First-principles data

- a Σ3(112) grain boundary in W with N in hole 1 and Cl for its roomy atom, in a 2-fold cell: PET-MAD (a learned potential) ΔE_seg per defect -1.77 eV, excess volume V_ex 1.01 Å
- Σ17(410) grain boundary in Mo, second form, with C in hole 1 and its tight atom taken out: PET-MAD (a learned potential) ΔE_seg per defect -2.07 eV, interfacial energy of the grain boundary 1.49 J m⁻², excess volume V_ex 0.266 Å
- Ru (11-21) grain boundary with co-segregated O (interstitial position 1) and C (interstitial position 3): r²SCAN (VASP, on a learned potential's structure, coarse mesh) ΔE_seg per defect -0.359 eV
- S-doped Cu Σ5(210) grain boundary (substitution at the loose site): PET-MAD (a learned potential) ΔE_seg per defect -1.01 eV, excess volume V_ex 1.27 Å
- W Σ11(332) grain boundary with O at interstitial site 3: r²SCAN (our DFT code, on a learned potential's structure, mesh ang: 32) ΔE_seg per defect -3.12 eV, interfacial energy of the grain boundary 0.449 J m⁻²
- (10-13) GB in Ru containing B interstitials at sites 1, 2 and 3: PET-MAD (a learned potential) ΔE_seg per defect -0.744 eV, excess volume V_ex 0.741 Å
- Σ7(123) molybdenum grain boundary with sulfur in interstice 1 and chlorine replacing the host atom at the spacious site: r2SCAN meta-GGA ΔE_seg per defect -2.66 eV, interfacial energy of the grain boundary -2.56 J m⁻², excess volume V_ex 1.82 Å, area-specific resistance 1.656 fΩ m²
- (10-12) GB in ruthenium missing its loosely packed atom: PET-MAD (a learned potential) ΔE_seg per defect 0.12 eV, excess volume V_ex 0.868 Å
- (10-14) GB in Ru (configuration 2) with interstitial S at site 3: r2SCAN meta-GGA ΔE_seg per defect -2.83 eV, interfacial energy of the grain boundary 0.278 J m⁻², excess volume V_ex 0.568 Å, area-specific resistance 0.6032 fΩ m²
- Mo Σ5(310) GB with a vacancy at its large-volume site (2× supercell): PET-MAD (a learned potential) ΔE_seg per defect -0.964 eV, interfacial energy of the grain boundary 2.50 J m⁻², excess volume V_ex 0.334 Å
- C-doped Ru (21-30) GB (substitutional, tight site, 2× cell): PET-MAD (a learned potential) ΔE_seg per defect -0.46 eV, excess volume V_ex 0.322 Å
- Σ = 19 (116) boundary in tungsten with hydrogen occupying interstice 2 and sulfur substituting for the large-volume boundary atom: PET-MAD (a learned potential) ΔE_seg per defect -1.26 eV, excess volume V_ex 0.912 Å
- a Σ5(210) grain boundary in Rh with S in hole 1 and B in hole 2: r²SCAN (our DFT code, on a learned potential's structure, coarse mesh) ΔE_seg per defect -1.22 eV, interfacial energy of the grain boundary -0.956 J m⁻²
- Σ3(112) tungsten grain boundary modeled in a 2-fold supercell with an interstitial carbon impurity at site 1: r2SCAN meta-GGA ΔE_seg per defect -1.82 eV, interfacial energy of the grain boundary -0.342 J m⁻², excess volume V_ex 0.299 Å, area-specific resistance 1.065 fΩ m²
- Σ19(116) grain boundary in Cu with C in hole 1 and C for its roomy atom, in a 2-fold cell: PET-MAD (a learned potential) ΔE_seg per defect -0.723 eV, interfacial energy of the grain boundary 0.491 J m⁻², excess volume V_ex 0.431 Å
- Σ7 twist (111) grain boundary in Cu with its roomy atom taken out, in a 2-fold cell: PET-MAD (a learned potential, grain ang: 20, relaxed ang: 15) ΔE_seg per defect -0.478 eV, interfacial energy of the grain boundary 0.496 J m⁻², excess volume V_ex 0.208 Å
- Σ7(123) grain boundary in Rh with H at interstitial site 1, S at interstitial site 3, substitutional H at the loose site and substitutional P at the tight site: PET-MAD (a learned potential) ΔE_seg per defect -0.925 eV, interfacial energy of the grain boundary -0.912 J m⁻², excess volume V_ex 1.38 Å
- S-doped Mo Σ27(552) grain boundary (interstitial site 1 + open substitutional site): PET-MAD (a learned potential) ΔE_seg per defect -1.49 eV, interfacial energy of the grain boundary 0.67 J m⁻², excess volume V_ex 1.03 Å
- W Σ7(123) GB (3× cell) + O_i (site 1) + F_i (site 3): PET-MAD (a learned potential) ΔE_seg per defect -3.14 eV, excess volume V_ex 0.487 Å
- Σ19(116) CSL boundary in W with B solute in interstitial void 1: r2SCAN meta-GGA ΔE_seg per defect -3.92 eV, excess volume V_ex 0.421 Å, area-specific resistance 1.214 fΩ m²
- Σ5(310) GB in W with interstitial Cl at site 1: r²SCAN (our DFT code, relaxing) ΔE_seg per defect -3.76 eV, interfacial energy of the grain boundary -1.38 J m⁻², excess volume V_ex 1.15 Å
- (10-13) grain boundary in Ru with O in hole 1 and O for its roomy atom and its tight atom taken out: PET-MAD (a learned potential) ΔE_seg per defect -1.09 eV, interfacial energy of the grain boundary -0.107 J m⁻², excess volume V_ex 1.62 Å
- Σ3(112) grain boundary in W with P at interstitial site 1: PET-MAD (a learned potential, grain ang: 16, relaxed ang: 12) ΔE_seg per defect -1.14 eV, excess volume V_ex 0.991 Å
- Σ9(114) grain boundary in Ir with its roomy atom taken out and its tight atom taken out, in a 2-fold cell: r2SCAN meta-GGA ΔE_seg per defect -0.0823 eV, interfacial energy of the grain boundary 2.44 J m⁻², excess volume V_ex 0.592 Å, area-specific resistance 0.6781 fΩ m²
- F-doped Ru (11-23) GB (interstitial site 2): PET-MAD (a learned potential) ΔE_seg per defect -1.88 eV, interfacial energy of the grain boundary 0.531 J m⁻², excess volume V_ex 0.505 Å
- a Σ5(310) grain boundary in Cu with P in hole 1: PET-MAD (a learned potential) ΔE_seg per defect -0.636 eV, excess volume V_ex 0.800 Å
- Σ3(111) iridium grain boundary modeled in a 2-fold supercell with an interstitial nitrogen impurity at site 1: PET-MAD (a learned potential) ΔE_seg per defect -0.276 eV, excess volume V_ex 0.785 Å
- Σ13(320) grain boundary in Ir with substitutional Si at the loose site: PET-MAD (a learned potential) ΔE_seg per defect -0.446 eV, excess volume V_ex 0.904 Å
- Σ13(320) grain boundary in Mo, second form, with C in hole 1 and C in hole 2 and H in hole 3: PET-MAD (a learned potential) ΔE_seg per defect -1.56 eV, interfacial energy of the grain boundary -0.137 J m⁻², excess volume V_ex 0.352 Å
- 3-fold supercell of the Σ3(111) copper grain boundary with oxygen in interstice 1 and the host atoms at the spacious site and the tight site removed: PET-MAD (a learned potential) ΔE_seg per defect -0.518 eV, interfacial energy of the grain boundary 0.813 J m⁻², excess volume V_ex 1.85 Å
- a Σ5(210) grain boundary in Rh with P in hole 1, in a 2-fold cell: LDA (VASP, on a learned potential's structure) ΔE_seg per defect -2.13 eV, interfacial energy of the grain boundary 0.651 J m⁻²
- a (10-15) grain boundary in Ru with S in hole 2 and C for its roomy atom and S for its tight atom: PET-MAD (a learned potential) ΔE_seg per defect -0.683 eV, interfacial energy of the grain boundary 0.683 J m⁻², excess volume V_ex 1.47 Å